Simulation summary

crystal, symmetry, system, theory, remark, result
GaLiO2, No. 166, -, optB88-vdW, doubtful, hole effective mass mh* harmonically averaged over directions 1.434 m0
Cs2GeClBr5, No. 107, -, HSE06, doubtful, hole effective mass mh* harmonically averaged over directions 1.414 m0
Pb2CN2Cl2, No. 12, -, PBEsol, -, hole effective mass mh* harmonically averaged over directions 0.613 m0; VRH shear modulus G 15.00 GPa; VRH-averaged elastic modulus E 40.24 GPa; νH 0.341; longitudinal wave velocity of the polycrystalline aggregate 3.224 km s⁻¹
Ca3P2, No. 194, -, r2SCAN, -, hole effective mass mh* harmonically averaged over directions 1.558 m0; median optical transition energy 4.387 eV
In2Si2O7, No. 11, at the lattice parameters of Y2Si2O7, r2SCAN, doubtful, hole effective mass mh* harmonically averaged over directions 4.394 m0
AlRbSe2O8, No. 164, -, optB88-vdW, doubtful, hole effective mass mh* harmonically averaged over directions 2.596 m0
Sc6AsN5, No. 157, -, PBEsol, doubtful, hole effective mass mh* harmonically averaged over directions 0.766 m0
OsO4, No. 121, -, MVS, doubtful, hole effective mass mh* harmonically averaged over directions 5.662 m0
wadsleyite (Mg2SiO4), Imma, +1.2% biaxial strain in the (001) plane, r2SCAN, doubtful, hole effective mass mh* harmonically averaged over directions 2.314 m0
ordered Sn0.125Si0.875C, No. 160, "(0001) biaxial strain, ε = +2%", r2SCAN, -, hole effective mass mh* harmonically averaged over directions 0.618 m0; energy relative to the unstrained structure 14.47 meV per atom; ⟨σ∥⟩ (tension positive) 10.24 GPa
C18H16Cl2N4Pd, P-1, at 1.5 GPa, rVV10, doubtful, hole effective mass mh* harmonically averaged over directions 4.046 m0
Zn3Se2Te, No. 156, -, OFR2, -, hole effective mass mh* harmonically averaged over directions 0.252 m0
CuRb2Cs3SbAs, No. 160, -, PBEsol, -, hole effective mass mh* harmonically averaged over directions 0.981 m0
CdLa2O4, No. 64, -, PBEsol, doubtful, hole effective mass mh* harmonically averaged over directions 0.778 m0
Zn5CdS4Te2, No. 146, -, vdW-DF-cx, -, hole effective mass mh* harmonically averaged over directions 0.339 m0
RbIF6, No. 166, -, HSE06, doubtful, hole effective mass mh* harmonically averaged over directions 4.069 m0